Computed values

C [Fd-3m], interstitial H, net spin 1 μB at charge 0 and 0 μB at charge -1; HISS (remark: this method missed its lab check); (-/0) defect level above the top of the valence band: 4.45 eV; (-/0) defect level below the bottom of the conduction band: 1.57 eV
rutile SnO2 [P4_2/mnm, tetragonal], nitrogen–nitrogen defect pair (NO–NO), in its lowest form at each charge; r²SCAN (remark: the supercell may bias an open shell's anisotropy; not checked against measurements); lowest eigenvalue of the elastic dipole tensor in charge state 0 (positive for lattice expansion): 5.1 eV; intermediate eigenvalue of the elastic dipole tensor in charge state 0 (positive for lattice expansion): 8.0 eV; P1 in the 0 charge state (elastic dipole principal values ordered P1 ≥ P2 ≥ P3, positive for dilatation of the crystal): 9.9 eV
bare Si(100) in the p(2×2) buckled-dimer reconstruction, surface Si atom (bonded to 3 Si, and to S of the adsorbate; 0.5 Å below the adsorbate-free surface's top heavy atom) beside intact adsorbed EtSH, coverage 0.85 per nm²; r2SCAN on r2SCAN+rVV10 geometries (remark: at best metastable, as a reacted form is lower); Bader charge on Si in the ground state: 0.06 e; Q_Bader of Si (final state, incl. core-hole charge): -0.78 e
H interstitial in amorphous In2O3; HSE06 (remark: a learned potential made the glass; probably too shallow; leaves out levels buried in the valence band); σ_sites of the occupied KS H level, charge -1: 0.15 eV
bcc W(110) with 7.9 H atoms per nm², deposited at random and annealed, mean of 2 samples, 114 Å² surface cell; r2SCAN + Boltzmann transport (remark: this method missed its lab check); degree of diffuse electron scattering, 1 - p (0 when purely specular): 0.229; resistivity increase due to surface scattering times film thickness, per surface, for thick films, averaged over the direction of current flow: 3.33 μΩ cm nm; thickness-normalised excess resistivity Δρ·d for one surface of a thick film, current in the [001] direction: 3.32 μΩ cm nm; thickness-normalised excess resistivity Δρ·d for one surface of a thick film, current in the [1-10] direction: 3.33 μΩ cm nm
vacant oxygen site near the boundary between the Al2O3 overlayer and arsenic-terminated In0.5Ga0.5As(001), 2.8 Å into the amorphous Al2O3 from interface 1, the upper As-terminated (001) face of In0.5Ga0.5As against Al2O3, at a site bonded to 3 Al; HSE06 (remark: one site in one model; shallow levels aren't counted); lowest-energy charge state over the entire In0.5Ga0.5As bandgap: 0.00 e
gas-phase ligand exchange between Co(CH2CHCH2)(CO)3 and AlH3 to form CoH(CO)3 and AlH2(CH2CHCH2); r2SCAN-D4//ωB97X-D3(BJ) (remark: not checked against measurements); enthalpy barrier at 298 K with respect to the free reactants on the singlet potential energy surface: 64.5 kJ mol⁻¹
fluorinated wurtzite ZnO(10-10), with 11.9 F per nm², reaction Zn* + 2 F* + DME(g) → Zn vacancy + ZnF2(DME)(g) (DME = 1,2-dimethoxyethane) at a top Zn atom (originally bonded to 4 F and 1 O), 1.34 nm² cell; RPBE//r2SCAN+rVV10 (remark: not checked against measurements; the surface is metastable, as it has a lower form); net reaction energy per atom removed: 0.94 eV
the gas-phase dissociative ionization e⁻ + RuEt(CO)2 → Ru(CO)2⁺ + C2H5 + 2 e⁻; PBE0-D3(BJ)//ωB97X-D3(BJ) (remark: not checked against measurements); thermodynamic threshold (T = 0 K): 9.99 eV
Hf single atom + V_S(top) + V_S(bottom), same column, in free-standing 1H-MoS2 monolayer; r2SCAN+rVV10 (remark: not checked against measurements); trans-sheet penetration energy barrier measured from the as-landed position: 3.93 eV
gas-phase reaction ZrF3 → ZrF2 + F; a collision-limit estimate on PBE0-D3(BJ) with Lindemann falloff (remark: not checked against measurements; a ground state's spin is unsure); log10 of the upper-bound first-order rate constant (s⁻¹) at 300 °C under 100 Pa of N2: -45.3
V_O + 2 F near the amorphous SiO2/amorphous InGaZnO4 interface, model 2, 0.5 Å into the amorphous SiO2 from interface 2; r²SCAN (remark: one site in one model; includes a wider rearrangement of the stack; not checked against measurements); defect passivation energy, F2 molecule reference, mid-gap Fermi level of amorphous InGaZnO4 (negative = energy released): -6.94 eV; passivation reaction energy ΔE (reactants 2 HF, product H2, negative if exothermic), EF at amorphous InGaZnO4 midgap: -1.30 eV
low-density non-crystalline InGaZnO4 (mass density 5.24 g/cm³), Zn atom (bonded to 4 O; 2.78 Å from the defect) at interstitial H (charge -1; as a hydroxyl; nearest metals Ga at 2.4 Å, Zn at 2.8 Å, In at 2.9 Å, Ga at 3.0 Å and Ga at 3.2 Å); HSE06 on r2SCAN geometries (remark: such values missed their lab check; a learned potential made the glass; it may ionize in a larger cell; metals trap two of the electrons, and in HSE06 such forms are almost never as stable as charge +1; includes a lasting rearrangement of the glass); zinc-67 quadrupolar coupling C_Q: -34.8 MHz
α-cristobalite SiO2(101) with 4.9 single silanols per nm², adsorbed product of the step O-H* + AlCl3 → O-AlCl2* + HCl, coverage 0.61 per nm²; r2SCAN on r2SCAN+rVV10 geometries (remark: the product may have lower forms); E_vac(with adsorbate) − E_vac(without adsorbate): 0.38 eV
ordered Hf0.5Zr0.5O2 [Pc, monoclinic], substitutional yttrium on the hafnium site (YHf), net spin 1 μB at charge 0 and 0 μB at charge -1; HISS (remark: the same atoms are lower as another defect; from an extrapolated curve; such values missed their lab check); Franck–Condon shift dFC in charge state 0, from the geometry of charge state -1: 1.31 eV; mean number of phonons emitted (Huang–Rhys factor) on relaxing in charge state 0 from the charge -1 geometry: 40
bulk CoCl2 [R-3m], etch reaction CoCl2(s) + 2 NH3(g) → CoCl2(NH3)2(g); rev-vdW-DF2//r2SCAN+rVV10 (remark: only r2SCAN+rVV10 has a lab check's verdict; another spin state is close in energy); net reaction energy per atom removed: -0.15 eV
gas-phase electron-impact dissociative ionization e + SiHClBr → SiHBr⁺ + Cl + 2e; PBE0-D3(BJ)//ωB97X-D3(BJ) (remark: not checked against measurements); thermodynamic threshold (T = 0 K): 12.37 eV
Ga2O3 in the amorphous state, O atom (bonded to 3 Ga; 3.31 Å from the defect) (the lower in coupling of 2 such) at an O vacancy holding one H (charge -1; as H on metal; the missing O was bonded to 3 Ga; nearest metals Ga at 1.7 Å, Ga at 1.9 Å, Ga at 2.3 Å, Ga at 3.4 Å and Ga at 3.6 Å); LAK on r2SCAN geometries (remark: such values missed their lab check; a learned potential made the glass; metals trap two of the electrons, and in HSE06 such forms are almost never as stable as charge +1); ¹⁷O quadrupolar coupling constant C_Q: 5.02 MHz
reaction RuCp(CO)* → Ru(CO)* + (Cp)* on Ru(10-15); RPBE//rev-vdW-DF2; activation barrier relative to the adsorbed reactant: 0.93 eV
L10 HgPt, r2SCAN structure; LAK + Boltzmann transport with a constant mean free path (remark: the same calculation in r2SCAN missed its lab check; the mean Hall coefficient's sign depends on the scattering that is assumed); initial slope dρ_H/dB of the ordinary Hall resistivity for B ∥ a at 295 K (negative if electron-like): -0.561 ×10⁻¹⁰ m³/C; 295 K low-field ordinary Hall coefficient (B along c, electrons negative, holes positive): 2.10 ×10⁻¹⁰ m³/C; direction-averaged ordinary low-field Hall coefficient RH at 295 K (negative for electrons): 0.326 ×10⁻¹⁰ m³/C
gas-phase ion-pair formation e⁻ + Ir(MeCp)(CO) → Ir(CO)⁺ + MeCp⁻ + e⁻; ωB97M-V//ωB97X-D3(BJ) (remark: not checked against measurements; a ground state's spin is unsure); thermodynamic threshold (T = 0 K): 9.97 eV
polar orthorhombic (Pca21) ZrO2 with Ni on 6.25% of the cation sites and compensating vacancies on 3.12% of the O sites, stress-free, one quasi-random Zr30Ni2O62 cell, single domain, axis 1 the long one and 3 along the polarization as counted from fluorite; r²SCAN (remark: not checked against measurements); stiffness coefficient C44: 69 GPa; stiffness coefficient C55: 63 GPa; stiffness coefficient C66: 86 GPa
amorphous Al2O3 surface with an OH density of 7.2 nm⁻², bis(tert-butylimido)bis(dimethylamido)molybdenum adsorbed on a full inhibitor layer of butylphosphonic acid (bound by BuPO3H2 + OH* → PC4H10O3* + H2O; 5.4 per nm²), 1.11 nm² cell; transition-state theory on optB88-vdW//r2SCAN+rVV10 (remark: not checked against measurements; crowded by its periodic images; one patch of a glass that a learned potential made; the reference layer relaxed to a lower form; the slab has a lower form; with estimated vibrations); log10 k_des (k_des in s⁻¹) for desorption of the intact molecule at 150 °C: 7.5; log10 k_des (k_des in s⁻¹) for desorption of the intact molecule at 250 °C: 9.8; log10 k_des (k_des in s⁻¹) for desorption of the intact molecule at 350 °C: 11.4
a shorted capacitor of tetragonal (P4mm) BaTiO3 (001) between Co-ended CoAl(001) electrodes, 17 cation planes thick, ending in BaO, CsCl-type CoAl strained to fit the film, abrupt single-domain model; RPBE on r2SCAN+rVV10 geometries (remark: not checked against measurements; sensitive to spin; carriers spilled into the film in r2SCAN+rVV10, so barriers and fields reflect a pinned band edge, not the interface); Ez in the film (+z along the out-of-plane polarization): -2.0 MV/cm